Computed values

* beta-Si3N4 (P63/m), C on Si's site next to a vacancy of N, charge +1, Cs symmetry: r2SCAN meta-GGA mean distance from C to 3 N neighbours (for the defect's C) 1.394 Å, net spin moment 0 μB